SiMe3Cl adsorbed on hydroxylated rutile SnO2(110), with 4.7 terminal OH and 4.7 bridging OH per nm², intact molecule, surface coverage 0.78 nm^-2 / r2SCAN+rVV10 / net Bader charge on the adsorbate 0.01 e / vacuum level shift on adsorption -0.15 eV
VCl4 adsorbed on α-cristobalite SiO2(101) with 4.9 single silanols per nm², coverage 0.61 per nm², intact / r2SCAN+rVV10 / net Bader charge on the adsorbate -0.04 e / vacuum level shift on adsorption 0.40 eV / magnitude of the adsorbate's Hirshfeld spin moment 0.99 μB
Rh(CH3)Cl2 adsorbed on Rh(111) / rev-vdW-DF2 / net Bader charge on the adsorbate -0.46 e / work function change on adsorption (one adsorbate per 1.01 nm²) -0.37 eV / highest harmonic wavenumber of the adsorbate 3052 cm-1
cyclo[CH(SiI)CHCHCHCH]* on Si-terminated C54-TiSi2(111) / rev-vdW-DF2 (remark: some starts fell apart, so it may be short-lived) / net Bader charge on the adsorbate -0.22 e / work function change on adsorption (one adsorbate per 1.36 nm²) -0.27 eV / highest harmonic wavenumber of the adsorbate 3144 cm-1
CH3CHOH adsorbed on Mo(110) already carrying 5.3 Br adatoms per square nanometre, 1.12 nm² surface supercell / rev-vdW-DF2 (remark: the layer rearranges into a higher form than its reference, and a lower one may exist) / net Bader charge on the adsorbate -0.49 e / work function change on adsorption -0.33 eV / highest harmonic wavenumber of the adsorbate 3494 cm-1
CH3CCH2 adspecies on the Si termination of NiSi2(111) / rev-vdW-DF2 / net Bader charge on the adsorbate -0.65 e / work function change on adsorption (one adsorbate per 1.15 nm²) -0.26 eV / highest harmonic wavenumber of the adsorbate 3098 cm-1
Hf(NH)F adsorbed on Hf/N-terminated HfN(100) / rev-vdW-DF2 / net Bader charge on the adsorbate -0.63 e / work function change on adsorption (one adsorbate per 1.03 nm²) 0.30 eV / highest harmonic wavenumber of the adsorbate 3439 cm-1
(3-aminopropyl)triethoxysilane adsorbed on W(110), with half a layer of O in threefold hollows (2×1), intact molecule, surface coverage 0.59 nm^-2 / r2SCAN+rVV10 / net Bader charge on the adsorbate 0.14 e / work function change on adsorption -0.83 eV
CH2C(C)NH2 adsorbed on Co(0001) / rev-vdW-DF2 / net Bader charge on the adsorbate -0.62 e / work function change on adsorption (one adsorbate per 0.85 nm²) -0.93 eV / highest harmonic wavenumber of the adsorbate 3532 cm-1
Ta(CH3C(CH2)CH3)Cl4 on Al-terminated Al3Ta(110) / rev-vdW-DF2 (remark: some starts fell apart, so it may be short-lived) / net Bader charge on the adsorbate -1.34 e / work function change on adsorption (one adsorbate per 1.4 nm²) 0.16 eV / highest harmonic wavenumber of the adsorbate 3046 cm-1
SiF4 adsorbed on germanium (100)-(2×1) terminated with one H per dimer atom, intact molecule, surface coverage 0.78 nm^-2 / r2SCAN+rVV10 / net Bader charge on the adsorbate -0.05 e / vacuum level shift on adsorption 0.05 eV
H2O adsorbed on hydroxylated tetragonal SrTiO3(001), SrO-ended, with 3.3 OH that bridge two Sr and 3.3 lattice OH per nm², coverage 0.83 per nm², intact / r2SCAN+rVV10 (remark: the real surface's reconstruction is left out; the surface is metastable, as it has a lower form) / net Bader charge on the adsorbate -0.04 e / vacuum level shift on adsorption -0.15 eV
H adsorbed on the Ir(111) surface with 2.5 preadsorbed EtCp ligands per nm², 1.61 nm² surface supercell / rev-vdW-DF2 / net Bader charge on the adsorbate -0.13 e / work function change on adsorption 0.05 eV / highest harmonic wavenumber of the adsorbate 2085 cm-1
pyridine adsorbed on bare In0.5Ga0.5As(110), intact molecule, surface coverage 0.69 nm^-2 / r2SCAN+rVV10 (remark: the alloy is an ordered stand-in) / net Bader charge on the adsorbate 0.06 e / vacuum level shift on adsorption -0.93 eV
EtCOOH adsorbed on Si(100)-(2×1), with one H on each dimer atom, intact molecule, surface coverage 0.85 nm^-2 / r2SCAN+rVV10 (remark: at best metastable, as a reacted form is lower in r2SCAN+rVV10) / net Bader charge on the adsorbate -0.03 e / vacuum level shift on adsorption -0.40 eV
SiH3SiH2/CoSi(100) with mixed Co/Si termination / rev-vdW-DF2 / net Bader charge on the adsorbate 0.06 e / work function change on adsorption (one adsorbate per 1.17 nm²) 0.06 eV / highest harmonic wavenumber of the adsorbate 2104 cm-1
BN(ads) on Si-terminated WSi2(112), tetragonal phase / rev-vdW-DF2 (remark: the surface itself rearranges) / net Bader charge on the adsorbate -1.70 e / work function change on adsorption (one adsorbate per 1.24 nm²) 0.00 eV / highest harmonic wavenumber of the adsorbate 1310 cm-1
RuO(CH2CHCH2) adsorbed on the Ru(0001) surface / rev-vdW-DF2 / net Bader charge on the adsorbate -0.66 e / work function change on adsorption (one adsorbate per 1.02 nm²) -0.68 eV / highest harmonic wavenumber of the adsorbate 3032 cm-1
CO on an isolated monolayer of WS2, intact molecule, surface coverage 0.72 nm^-2 / r2SCAN+rVV10 / net Bader charge on the adsorbate -0.01 e / vacuum level shift on adsorption -0.01 eV
AlEt3 adsorbed on fluorinated α-Al2O3(0001), with 15.3 bridging F per nm², intact molecule, surface coverage 0.73 nm^-2 / r2SCAN+rVV10 / net Bader charge on the adsorbate 0.04 e / vacuum level shift on adsorption 0.03 eV
Si-terminated PtSi(011) with adsorbed cyclo[CH(SiCl2)CHCHCHCH] (axes b < a < c) / rev-vdW-DF2 / net Bader charge on the adsorbate -0.86 e / work function change on adsorption (one adsorbate per 1.58 nm²) -0.20 eV / highest harmonic wavenumber of the adsorbate 3103 cm-1
SiF2CH3* on Si-terminated IrSi(011) (setting with b < a < c) / rev-vdW-DF2 (remark: some starts fell apart, so it may be short-lived) / net Bader charge on the adsorbate 0.17 e / work function change on adsorption (one adsorbate per 1.57 nm²) -0.13 eV / highest harmonic wavenumber of the adsorbate 3032 cm-1
SbCl3 on unpassivated, bare Cu(111), intact molecule, surface coverage 1.14 nm^-2 / r2SCAN+rVV10 (remark: at best metastable, as a reacted form is lower in r2SCAN+rVV10) / net Bader charge on the adsorbate -0.18 e / work function change on adsorption 0.34 eV
HI precursor or reactant on a fluorinated monoclinic HfO2(-111) surface with 18.3 fluorine atoms per nm², intact molecule, surface coverage 0.76 nm^-2 / r2SCAN+rVV10 (remark: the surface is metastable, as it has a lower form; a bond of the surface opens) / net Bader charge on the adsorbate 0.10 e / vacuum level shift on adsorption -0.20 eV